HSE06 hybrid DFT gives Ca3GeBr8 (R-3m) a computed min. direct gap of 4.36 eV and a bandgap calculated with spin–orbit coupling (SOC) of 4.03 eV.
r2SCAN meta-GGA gives SrGeO3 (P21/c) an electron effective mass m* of 0.44 m₀.
r2SCAN meta-GGA predicts that Pr2GeO4(CN2) (P-1) has a principal EFG component V_zz at the Ge site of -7.86 ×10²¹ V/m², a η of the EFG at Ge of 0.49, an unsigned quadrupole coupling constant (QCC) of Ge of 37.3 MHz, a highest ν_NQR(Ge) of 6.09 MHz, a principal EFG component V_zz at the C site of -4.16 ×10²¹ V/m² and a η of the EFG at C of 0.09.
r²SCAN+rVV10 predicts that KNaCeBr6 (P42nm) has a m*_DOS (electrons) of 38 m₀, an effective density of states in the conduction band at 300 K of 5.9e+21 cm^-3, an energy separation to the next conduction band of 0.00 eV, a hole effective mass m_p* of 2.5 m₀, a hole DOS effective mass of 2.3 m₀ and a N_v at 300 K of 8.6e+19 cm^-3.
r2SCAN meta-GGA gives ZrPt2Ag (I4/mmm) a Zr 4d PDOS per atom integrated over occupied states of 3.0, a DOS-weighted average of E − E_F over occupied Zr 4d states of -3.23 eV, a Pt 5d PDOS per atom integrated over occupied states of 9.0, a DOS-weighted average of E − E_F over occupied Pt 5d states of -3.55 eV, an Ag 4d PDOS per atom integrated over occupied states of 9.7 and a DOS-weighted average of E − E_F over occupied Ag 4d states of -5.36 eV.
r2SCAN meta-GGA predicts that Y2IrIn (P4/mmm) has a ratio of absorption cross-section to particle volume for a small sphere suspended in water at wavelengths of 400 to 700 nm of 18 μm²/μm³ and a ratio of absorption cross-section to particle volume for a small sphere suspended in water at wavelengths of 700 to 1350 nm of 6.5 μm²/μm³.
HSE06 hybrid DFT gives TlBa2Nb3O10 (P4/mmm) a computed electronic band gap of 2.82 eV.
r2SCAN meta-GGA gives Sc2Pd2BiSb (Pm) a V/N of 21.9 A^3/atom.